When NpOF4 (I4/m, #87) is calculated with r2SCAN+rVV10, the effective mass of electrons is 4.20 m_0. We ran r²SCAN on PbBiF7 (P21, #4) and found that its effective mass of electrons is 1.00 m_0. When LiGd2RuO6 (P21/c) is calculated with r²SCAN, the effective mass of electrons is 4.00 m_0. We ran r2SCAN+rVV10 on TlAgCa2Br6 (R3, #146) and found that its effective mass of electrons is 0.86 m_0. When C6H10GdN3O11P2 (C2/c, #15) is calculated with r2SCAN+rVV10, the effective mass of electrons is 14.00 m_0. We ran r2SCAN+rVV10 on Hg2ReO5 (P-1) and found that its effective mass of electrons is 0.52 m_0. We ran r2SCAN+rVV10 on NpSe4Br6 (P-1, #2) and found that its effective mass of electrons is 1.30 m_0. We ran r²SCAN on CuAlCl4 (cuprous tetrachloroaluminate) (P-42c, #112) and found that its effective mass of electrons is 0.43 m_0. We ran r2SCAN+rVV10 on Rb4CeAc3S8 (R-3m, #166) and found that its effective mass of electrons is 15.00 m_0. We ran r²SCAN on Ca2AgIrO6 (P1) and found that its effective mass of electrons is 2.90 m_0. When KNi2O4 (P-1) is calculated with r2SCAN+U, the effective mass of electrons is 1.80 m_0. When CoS2O6F2 (cobalt(II) fluorosulfate) (P-3, #147) is calculated with r2SCAN+U+rVV10, the effective mass of electrons is 20.00 m_0.